r²SCAN+DMFT at 600 K with a fixed double counting, paramagnetic predicts that rhombohedral V<sub>3</sub>N<sub>2</sub> (No. 167) has a DMFT gap in the paramagnetic phase of 0.0 eV, a DMFT quasiparticle mass enhancement m*/m<sub>b</sub> of 1.28, a DMFT-calculated electronic heat capacity coefficient per f.u. of 9.8 mJ/(mol K²), a largest equal-time local moment along one axis in DMFT of 1.76 μ_B and a largest long-lived local moment along one axis in paramagnetic DMFT of 0.15 μ_B.

r²SCAN+DMFT at 600 K with a fixed double counting, paramagnetic predicts that FeCo14Ga (Cmmm) has a DMFT gap in the paramagnetic phase of 0.0 eV, a largest equal-time local moment along one axis in DMFT of 2.67 μ_B and a largest long-lived local moment along one axis in paramagnetic DMFT of 2.39 μ_B.

r²SCAN+DMFT at 600 K with a fixed double counting, paramagnetic predicts that cubic Gd<sub>3</sub>Ni<sub>6</sub>Ga<sub>2</sub> (No. 229) has a DMFT gap in the paramagnetic phase of 0.0 eV, a DMFT quasiparticle mass enhancement m*/m<sub>b</sub> of 1.14, a DMFT-calculated electronic heat capacity coefficient per f.u. of 27.5 mJ/(mol K²), a largest equal-time local moment along one axis in DMFT of 1.00 μ_B and a largest long-lived local moment along one axis in paramagnetic DMFT of 0.04 μ_B.

r²SCAN+DMFT at 600 K with a fixed double counting, paramagnetic gives monoclinic NbVSi<sub>4</sub> (No. 3) a DMFT gap in the paramagnetic phase of 0.0 eV, a DMFT quasiparticle mass enhancement m*/m<sub>b</sub> of 1.15, a DMFT-calculated electronic heat capacity coefficient per f.u. of 7.0 mJ/(mol K²), a largest equal-time local moment along one axis in DMFT of 1.82 μ_B and a largest long-lived local moment along one axis in paramagnetic DMFT of 0.21 μ_B.

PBEsol+DMFT at 600 K with a fixed double counting, paramagnetic gives orthorhombic Ti<sub>4</sub>N (No. 65) a DMFT gap in the paramagnetic phase of 0.0 eV, a DMFT quasiparticle mass enhancement m*/m<sub>b</sub> of 1.20, a DMFT-calculated electronic heat capacity coefficient per f.u. of 8.4 mJ/(mol K²), a largest equal-time local moment along one axis in DMFT of 1.62 μ_B and a largest long-lived local moment along one axis in paramagnetic DMFT of 0.14 μ_B.

r²SCAN+DMFT at 600 K with a fixed double counting, paramagnetic predicts that hexagonal Ti<sub>5</sub>GaSb<sub>3</sub> (No. 193) has a DMFT gap in the paramagnetic phase of 0.0 eV, a DMFT quasiparticle mass enhancement m*/m<sub>b</sub> of 1.20, a DMFT-calculated electronic heat capacity coefficient per f.u. of 9.7 mJ/(mol K²), a largest equal-time local moment along one axis in DMFT of 1.63 μ_B and a largest long-lived local moment along one axis in paramagnetic DMFT of 0.10 μ_B.

r²SCAN+DMFT at 600 K with a fixed double counting, paramagnetic gives cubic Ti<sub>2</sub>C a DMFT gap in the paramagnetic phase of 0.0 eV, a DMFT quasiparticle mass enhancement m*/m<sub>b</sub> of 1.11, a DMFT-calculated electronic heat capacity coefficient per f.u. of 3.0 mJ/(mol K²), a largest equal-time local moment along one axis in DMFT of 1.55 μ_B and a largest long-lived local moment along one axis in paramagnetic DMFT of 0.06 μ_B.

PBEsol+DMFT at 600 K, paramagnetic gives tetragonal GaIr<sub>2</sub>O<sub>6</sub> (No. 136) (double counting: following, bands: pbesol, kelvin: 600) a DMFT gap in the paramagnetic phase of 0.0 eV, a DMFT quasiparticle mass enhancement m*/m<sub>b</sub> of 1.35, a DMFT-calculated electronic heat capacity coefficient per f.u. of 12.5 mJ/(mol K²), a largest long-lived local moment along one axis in paramagnetic DMFT of 0.30 μ_B and a largest equal-time local moment along one axis in DMFT of 1.43 μ_B.

r²SCAN+DMFT at 600 K with a fixed double counting, paramagnetic gives rhombohedral Fe<sub>8</sub>Al (No. 148) (double counting: fixed, bands: r2scan, kelvin: 600) a DMFT gap in the paramagnetic phase of 0.0 eV, a largest long-lived local moment along one axis in paramagnetic DMFT of 1.71 μ_B and a largest equal-time local moment along one axis in DMFT of 2.30 μ_B.

r²SCAN+DMFT at 600 K with a fixed double counting, paramagnetic gives tetragonal Fe<sub>4</sub>Al<sub>3</sub> (No. 139) a DMFT gap in the paramagnetic phase of 0.0 eV, a largest equal-time local moment along one axis in DMFT of 2.13 μ_B and a DMFT persistent local moment of 1.41 μ_B.

r²SCAN+DMFT at 600 K, paramagnetic gives rhombohedral ScTi<sub>4</sub>N<sub>5</sub> (No. 166) (double counting: following, bands: r2scan, kelvin: 600) a DMFT gap in the paramagnetic phase of 0.0 eV, a DMFT quasiparticle mass enhancement m*/m<sub>b</sub> of 1.17, a DMFT-calculated electronic heat capacity coefficient per f.u. of 10.5 mJ/(mol K²), a DMFT persistent local moment of 0.09 μ_B and an equal-time local moment from DMFT of 1.416 μ_B.

r²SCAN+DMFT at 600 K with a fixed double counting, paramagnetic gives tetragonal Fe<sub>2</sub>Ir<sub>3</sub> (No. 139) (double counting: fixed, kelvin: 600) a DMFT gap in the paramagnetic phase of 0.0 eV and a largest equal-time local moment along one axis in DMFT of 2.16 μ_B.

r²SCAN+DMFT at 600 K with a fixed double counting, paramagnetic predicts that orthorhombic HfNb<sub>2</sub>B<sub>4</sub> (No. 71) has a DMFT gap in the paramagnetic phase of 0.0 eV, a DMFT quasiparticle mass enhancement m*/m<sub>b</sub> of 1.05 and an equal-time local moment from DMFT of 1.678 μ_B.

PBEsol+DMFT at 600 K with a fixed double counting, paramagnetic gives hexagonal Mn<sub>2</sub>ZnC (No. 194) a DMFT gap in the paramagnetic phase of 0.0 eV, a largest equal-time local moment along one axis in DMFT of 2.55 μ_B and a DMFT persistent local moment of 1.82 μ_B.

As measured, HfMo2 (P63/mmc) has a band gap of 0 eV (hP24 (Ni2Mn type), a metal, no gap). r²SCAN+DMFT at 600 K with a fixed double counting, paramagnetic predicts that hexagonal HfMo<sub>2</sub> (No. 194) has a DMFT gap in the paramagnetic phase of 0.0 eV, a DMFT quasiparticle mass enhancement m*/m<sub>b</sub> of 1.06, a DMFT-calculated electronic heat capacity coefficient per f.u. of 4.0 mJ/(mol K²), an equal-time local moment from DMFT of 1.749 μ_B and a DMFT persistent local moment of 0.08 μ_B.

r²SCAN+DMFT at 600 K with a fixed double counting, paramagnetic predicts that cubic La<sub>12</sub>Co<sub>6</sub>Ga (No. 204) has a DMFT gap in the paramagnetic phase of 0.0 eV, a DMFT quasiparticle mass enhancement m*/m<sub>b</sub> of 1.16, a DMFT-calculated electronic heat capacity coefficient per f.u. of 40.2 mJ/(mol K²), a largest equal-time local moment along one axis in DMFT of 1.40 μ_B and a largest long-lived local moment along one axis in paramagnetic DMFT of 0.12 μ_B.

PBEsol+DMFT at 600 K with a fixed double counting, paramagnetic gives ZrTi2S (Cmcm) a DMFT gap in the paramagnetic phase of 0.0 eV, a DMFT quasiparticle mass enhancement m*/m<sub>b</sub> of 1.19, a DMFT-calculated electronic heat capacity coefficient per f.u. of 7.2 mJ/(mol K²), a largest equal-time local moment along one axis in DMFT of 1.65 μ_B and a largest long-lived local moment along one axis in paramagnetic DMFT of 0.16 μ_B.

r²SCAN+DMFT at 600 K with a fixed double counting, paramagnetic gives orthorhombic Ti<sub>4</sub>TaB<sub>6</sub> (No. 38) (double counting: fixed, bands: r2scan, kelvin: 600) a DMFT gap in the paramagnetic phase of 0.0 eV, a DMFT quasiparticle mass enhancement m*/m<sub>b</sub> of 1.11, a DMFT-calculated electronic heat capacity coefficient per f.u. of 9.4 mJ/(mol K²), a largest long-lived local moment along one axis in paramagnetic DMFT of 0.08 μ_B and a largest equal-time local moment along one axis in DMFT of 1.56 μ_B.

PBEsol+DMFT at 600 K, paramagnetic predicts that cubic GaCr<sub>5</sub>Se<sub>8</sub> (No. 216) (double counting: following, bands: pbesol, kelvin: 600) has a DMFT gap in the paramagnetic phase of 0.8 eV, a largest long-lived local moment along one axis in paramagnetic DMFT of 4.57 μ_B and a largest equal-time local moment along one axis in DMFT of 4.62 μ_B.

r²SCAN+DMFT at 600 K with a fixed double counting, paramagnetic gives VTe2 (C2/m) a DMFT gap in the paramagnetic phase of 0.0 eV, a largest equal-time local moment along one axis in DMFT of 2.06 μ_B and a largest long-lived local moment along one axis in paramagnetic DMFT of 1.01 μ_B.

r²SCAN+DMFT at 600 K, paramagnetic predicts that hexagonal MnCu<sub>4</sub>In (No. 186) (double counting: following, bands: r2scan, kelvin: 600) has a DMFT gap in the paramagnetic phase of 0.0 eV, a largest long-lived local moment along one axis in paramagnetic DMFT of 4.50 μ_B and a largest equal-time local moment along one axis in DMFT of 4.57 μ_B.

PBEsol+DMFT at 600 K with no U on the anions, paramagnetic gives ilmenite-type MnGeO<sub>3</sub> (No. 148) (double counting: following, bands: pbesol, kelvin: 600) a DMFT gap in the paramagnetic phase of 2.24 eV, a largest long-lived local moment along one axis in paramagnetic DMFT of 4.80 μ_B and a largest equal-time local moment along one axis in DMFT of 4.82 μ_B.

r²SCAN+DMFT at 600 K with a fixed double counting, paramagnetic predicts that L12 CoNi3 (Pm-3m) (double counting: fixed, bands: r2scan, kelvin: 600) has a DMFT gap in the paramagnetic phase of 0.0 eV and a largest long-lived local moment along one axis in paramagnetic DMFT of 0.97 μ_B.

PBEsol+DMFT at 600 K with a fixed double counting, paramagnetic predicts that cubic Zr<sub>6</sub>Co<sub>23</sub> (No. 225) has a DMFT gap in the paramagnetic phase of 0.0 eV, a largest equal-time local moment along one axis in DMFT of 1.80 μ_B and a largest long-lived local moment along one axis in paramagnetic DMFT of 1.36 μ_B.